Computed values

compound & symmetry & case & functional & remark & result & experimental value \\
\hline
NaMgIrH6 & No. 216 & Mn dopant on an Ir site, substituted fraction x = 1/4 & DFT-PBEsol & - & calculated widest DOS gap near the Fermi level E_F 1.689 eV; calculated HOMO-LUMO gap 0.000 eV & - \\
Ru4Rh & No. 164 & (10-11) facet, 9.3 Å thin film & DFT-HSE06 & - & calculated energy gap 0.00 eV & - \\
Ga2Te5 & No. 36 & freestanding sheet, 1 monolayer & MVS & - & IP 5.37 eV & - \\
Ce2O2S & P-3m1 & (10-11) surface, 12.1 Å film & PET-OMat-S (machine-learned potential) & - & surface energy γ 0.94 J m-2 & - \\
Sc2FeAg & No. 123 & (110) facet, 8.8 Å thin film & DFT-r2SCAN & doubtful & mean NN distance 2.673 Å; film thickness t from the outermost nuclear positions 6.743 Å; minimum nearest-neighbour distance 2.489 Å & - \\
Hf4SSe3Te4 & Pm & neutral Se-on-Te antisite (site 2 of 4), 24-atom cell, from the pure elements & DFT (LDA) & doubtful: it includes the strain energy of another functional's geometry & defect formation enthalpy ΔH_f -0.75 eV & - \\
Ca2CuGe2 & No. 12 & - & DFT-PBEsol & - & unit-cell edge length a 10.47 Å; lattice constant b 4.310 Å; unit cell dimension c 10.44 Å; crystal density 4.647 g cm⁻³; mean NN distance 2.706 Å; β (conventional cell) 118.7 ° & - \\
Ta4GaTeSe3S4 & No. 160 & - & DFT-r2SCAN & - & calculated energy gap 0.00 eV & - \\
K3Ni2F7 & I4/mmm & Cs substituting for K (9-fold site), 1 in 6 & DFT-r2SCAN & not the ground state & substitution energy E_sub 0.45 eV & - \\
Y3VO6 & No. 148 & N dopant on an O site (site 2 of 2), substituted fraction x = 1/24 & r²SCAN+D3(BJ)-ATM & - & net spin magnetic moment per cell 7 μB; highest spin moment of any atom 1.671 μB & - \\
Zr4CoAg & P4/mmm & - & DFT-r2SCAN & - & unit-cell edge length a 3.227 Å; unit cell dimension c 11.51 Å & - \\
BaAg2 & No. 191 & - & mBEEF & doubtful: it includes the strain energy of another functional's geometry & enthalpy of formation -0.38 eV/atom & - \\
wurtzite-derived MgGeN2 & - & In dopant on a Ge site, substituted fraction x = 1/8 & DFT-r2SCAN & - & net spin magnetic moment per cell 0.948 μB; highest spin moment of any atom 0.203 μB & - \\
ordered InP0.5As0.5 & No. 29 & (110) facet, 10.3 Å thin film & HISS & - & calculated E_g^dir 0.811 eV & - \\
TiTa4Mo5 & P4/mmm & - & DFT-r2SCAN & - & density of states N(E) averaged over approximately E_F ± 0.4 eV 0.935 states/eV per atom & - \\
Mg8NiPd5Cu2 & No. 10 & - & DFT-r2SCAN & - & mean nearest-neighbour (NN) distance of palladium for a coordination number of 8 2.716 Å; mean nearest-neighbour (NN) distance of nickel for a coordination number of 8 2.688 Å & - \\
Ag3Br2Cl2 & P-1 & - & mBEEF & - & density of states N(E) averaged over approximately E_F ± 0.2 eV 0.293 states/eV per atom & - \\
WSeTe & No. 12 & freestanding sheet, 1 monolayer & vdW-DF & doubtful: it includes the strain energy of another functional's geometry & enthalpy of formation -0.07 eV/atom & - \\
HfZr3SiC2 & No. 63 & - & PET-MAD-S 1.6 (machine-learned potential) & - & G_H 105.0 GPa; Hill-averaged Young's modulus 256.3 GPa; maximum phonon frequency at Γ (simulation cell) 568.8 1/cm; alloy formation enthalpy from the Cmcm parent compounds Zr4SiC2 and Hf4SiC2 7.956 meV atom⁻¹; Voigt-Reuss-Hill Poisson ratio ν_VRH 0.220; longitudinal wave velocity of the polycrystalline aggregate 6.246 km s⁻¹ & - \\
ordered SnPtS0.5Se3.5 & No. 8 & - & HSE03 & doubtful & conduction-band effective mass 0.48 m_0 & - \\
galena (PbS) & - & Se dopant on a S site, 12.5% Se doping & DFT-HSE06 & - & calculated widest DOS gap near the Fermi level E_F 0.818 eV; calculated HOMO-LUMO gap 0.818 eV & undoped PbS (Fm-3m): band gap 0.41 eV (direct) \\
ZrTi2Nb6 & No. 12 & (010) facet, 9.2 Å thin film & DFT-r2SCAN & - & work function Φ 4.40 eV & - \\
Mn3Ga2Al2 & No. 12 & (100) facet, 12.1 Å thin film & DFT (LDA) & - & work function Φ 4.62 eV & - \\
Ti3Cu2O & No. 213 & neutral interstitial O, periodic cell with 24 atoms & DFT (LDA) & - & density of states N(E) averaged over approximately E_F ± 0.4 eV 0.855 states/eV per atom & - \\
BiAsS3 & No. 62 & (001) facet, 6.5 Å thin film & r²SCAN+rVV10 & - & calculated energy gap 1.39 eV & - \\
Mg7Sn & No. 139 & Al dopant on a Sn site, substituted fraction x = 1/9 & DFT-HSE06 & - & substitution energy E_sub 0.56 eV & - \\
V2Pt9Au & P4/mmm & - & DFT-PBEsol & - & density of states N(E) averaged over approximately E_F ± 0.4 eV 0.996 states/eV per atom; spin polarization around the Fermi energy 23.89 %; highest spin moment of any atom 0.527 μB & - \\
CsNiC2N2Cl & No. 139 & Au dopant on a Ni site (next to 4 C), substituted fraction x = 1/4 & DD-r²SCANH & doubtful & calculated widest DOS gap near the Fermi level E_F 2.192 eV; calculated HOMO-LUMO gap 2.192 eV; net spin magnetic moment per cell 5 μB & - \\
Ba3ZnInGe2 & No. 15 & - & DFT-HSE06 & doubtful: it includes the strain energy of another functional's geometry & alloy formation enthalpy from the Immm parent compounds Ba3Zn2Ge2 and Ba3In2Ge2 1.772 meV atom⁻¹ & - \\
Ni5In & No. 65 & - & DFT-r2SCAN & doubtful & atomic volume 11.9 Å^3/atom & - \\
Ca2Pd3AgAs4 & P-4m2 & - & DFT-HSE06 & - & density of states N(E) averaged over approximately E_F ± 0.4 eV 0.290 states/eV per atom & - \\
Sc3RuPt2 & No. 164 & (10-10) facet, 3.9 Å thin film & DFT-HSE06 & - & calculated energy gap 0.00 eV & - \\